crystal & case & method & remark & result \\
\hline
am-Ga2O3 & O atom (bonded to 3 Ga; 3.14 Å from the defect) at interstitial H (charge +1; as a hydroxyl; nearest metals Ga at 2.4 Å, Ga at 2.5 Å, Ga at 3.0 Å, Ga at 3.1 Å and Ga at 3.2 Å) & LAK on r2SCAN geometries & such values missed their lab check; a learned potential made the glass & quadrupole coupling C_Q of ¹⁷O 5.78 MHz \\
amorphous oxide of Ga and Zn in the atomic ratio 2:1 & O atom (bonded to 2 Ga and 1 Zn at 1.80 to 2.07 Å), defect-free, quenched sample 4 & r²SCAN & such values missed their lab check; a learned potential made the glass & quadrupole coupling C_Q of ¹⁷O 4.24 MHz; field-gradient asymmetry η 0.53 \\
amorphous InGaZnO_x (In/Ga/Zn molar ratio 1/4/1) & O atom (bonded to 2 Ga and 1 Zn at 1.83 to 1.99 Å), defect-free, quenched sample 8 & HSE06 on r2SCAN geometries & such values missed their lab check; a learned potential made the glass & quadrupole coupling C_Q of ¹⁷O 4.86 MHz \\
amorphous In-Ga oxide (In:Ga = 1:1) & O atom (bonded to 2 In and 1 Ga; to 2 In and 2 Ga without the defect; 2.78 Å from the defect) at an O vacancy holding two H (charge 0; as two H on metals; the missing O was bonded to 3 In and 1 Ga; nearest metals In at 1.9 Å, In at 2.1 Å, Ga at 2.4 Å, In at 2.5 Å and In at 3.9 Å) & HSE06 on r2SCAN geometries & such values missed their lab check; a learned potential made the glass & quadrupole coupling C_Q of ¹⁷O 4.60 MHz \\
amorphous In-Zn oxide (In:Zn = 1:3) & O atom (bonded to 1 In and 3 Zn; 3.02 Å from the defect) at an O vacancy with one H 3.4 Å away (charge -1; as H on metal; the missing O was bonded to 3 In and 1 Zn; the metals nearest to the vacant site are In at 1.7 Å, Zn at 2.0 Å, Zn at 2.2 Å, Zn at 2.7 Å and Zn at 3.0 Å) & LAK on r2SCAN geometries & such values missed their lab check; a learned potential made the glass; it may ionize in a larger cell; metals trap two of the electrons, and in HSE06 such forms are almost never as stable as charge +1 & quadrupole coupling C_Q of ¹⁷O -2.21 MHz \\
amorphous InGaZnO_x (In/Ga/Zn molar ratio 2/3/1) & O atom (bonded to 1 In, 1 Ga and 1 Zn; 3.68 Å from the defect) at interstitial H (charge -1; as a hydroxyl; nearest metals Ga at 2.6 Å, Ga at 2.6 Å, Ga at 2.8 Å, Ga at 3.4 Å and Zn at 3.4 Å) & HSE06 on r2SCAN geometries & such values missed their lab check; a learned potential made the glass; it may ionize in a larger cell; metals trap two of the electrons, and in HSE06 such forms are almost never as stable as charge +1 & quadrupole coupling C_Q of ¹⁷O 4.60 MHz \\
amorphous InGaZnO_x (In/Ga/Zn molar ratio 1/1/2) & O atom (bonded to 2 In and 1 Ga; 3.33 Å from the defect) at interstitial H (charge -1; as H on metal; nearest metals Zn at 1.7 Å, Zn at 1.8 Å, Zn at 2.8 Å, Zn at 3.0 Å and In at 3.0 Å) & HSE06 on r2SCAN geometries & such values missed their lab check; a learned potential made the glass; usually not the lowest form at this charge & quadrupole coupling C_Q of ¹⁷O 4.64 MHz \\
amorphous oxide of In and Zn in the atomic ratio 2:1 & O atom (bonded to 4 In; 3.93 Å from the defect) at interstitial H (charge -1; as H on metal; nearest metals In at 1.8 Å, In at 2.1 Å, In at 2.4 Å, Zn at 3.0 Å and Zn at 3.1 Å) & HSE06 on r2SCAN geometries & such values missed their lab check; a learned potential made the glass; usually not the lowest form at this charge & quadrupole coupling C_Q of ¹⁷O -2.58 MHz \\
amorphous InGaZnO_x (In/Ga/Zn molar ratio 2/1/2) & O atom (bonded to 2 In and 2 Zn; 3.82 Å from the defect) at an O vacancy (charge +2; the missing O was bonded to 2 In, 1 Ga and 1 Zn; nearest metals Ga at 1.6 Å, Zn at 1.9 Å, In at 2.5 Å, In at 2.7 Å and In at 3.3 Å) & LAK on r2SCAN geometries & such values missed their lab check; a learned potential made the glass; includes a lasting rearrangement of the glass & quadrupole coupling C_Q of ¹⁷O -3.26 MHz \\
amorphous oxide of In and Zn in the atomic ratio 1:2 & O atom (bonded to 3 Zn at 1.87 to 1.91 Å), defect-free, quenched sample 6 & r²SCAN & such values missed their lab check; a learned potential made the glass & quadrupole coupling C_Q of ¹⁷O 4.95 MHz; field-gradient asymmetry η 0.29 \\
amorphous oxide of In and Zn in the atomic ratio 1:5 & O atom (bonded to 1 In and 3 Zn; 2.65 Å from the defect) at an O vacancy holding one H (charge -1; as H on metal; the missing O was bonded to 1 In and 3 Zn; nearest metals Zn at 1.6 Å, Zn at 1.9 Å, In at 2.1 Å, Zn at 2.5 Å and Zn at 3.1 Å) & HSE06 on r2SCAN geometries & such values missed their lab check; a learned potential made the glass; it may ionize in a larger cell; metals trap two of the electrons, and in HSE06 such forms are almost never as stable as charge +1 & quadrupole coupling C_Q of ¹⁷O -2.83 MHz \\
amorphous oxide of In and Ga in the atomic ratio 1:5 & O atom (bonded to 1 In and 2 Ga; 2.26 Å from the defect) at interstitial H (charge -1; as a hydroxyl; nearest metals Ga at 2.6 Å, Ga at 2.7 Å, Ga at 2.8 Å, Ga at 2.9 Å and Ga at 3.0 Å) & HSE06 on r2SCAN geometries & such values missed their lab check; a learned potential made the glass; metals trap two of the electrons, and in HSE06 such forms are almost never as stable as charge +1; includes a lasting rearrangement of the glass & quadrupole coupling C_Q of ¹⁷O 5.03 MHz \\
amorphous InGaZnO_x (In/Ga/Zn molar ratio 2/1/3) & O atom (bonded to 3 In and 1 Zn at 1.97 to 2.25 Å), defect-free, quenched sample 4 & HSE06 on r2SCAN geometries & such values missed their lab check; a learned potential made the glass & quadrupole coupling C_Q of ¹⁷O -2.62 MHz \\
amorphous oxide of In and Ga in the atomic ratio 1:2 & O atom (neighbours Ga at 1.90 Å (which has 5 O), In at 2.12 Å (5 O), In at 2.14 Å (5 O); 2.47 Å from the defect) at interstitial H (charge -1; as H on metal; nearest metals Ga at 1.6 Å, In at 2.1 Å, Ga at 2.8 Å, Ga at 2.8 Å and Ga at 2.8 Å) & HSE06 on r2SCAN geometries & such values missed their lab check; a learned potential made the glass; usually not the lowest form at this charge & quadrupole coupling C_Q of ¹⁷O 3.32 MHz; field-gradient asymmetry η 0.15 \\
amorphous In-Ga-Zn oxide (In:Ga:Zn = 3:2:1) & O atom (neighbours Ga at 1.82 Å (which has 4 O), Ga at 1.89 Å (4 O), In at 2.08 Å (5 O); 3.35 Å from the defect) at an O vacancy holding one H (charge +1; as H on metal; the missing O was bonded to 1 In and 2 Ga; nearest metals Ga at 1.7 Å, Ga at 2.1 Å, In at 2.5 Å, Ga at 3.0 Å and Zn at 3.6 Å) & LAK on r2SCAN geometries & such values missed their lab check; a learned potential made the glass & quadrupole coupling C_Q of ¹⁷O 4.94 MHz; field-gradient asymmetry η 0.07 \\
amorphous oxide of Ga and Zn in the atomic ratio 5:1 & O atom (bonded to 3 Ga and 1 Zn at 1.85 to 2.45 Å), defect-free, quenched sample 3 & r²SCAN & such values missed their lab check; a learned potential made the glass & quadrupole coupling C_Q of ¹⁷O 3.94 MHz; field-gradient asymmetry η 0.19 \\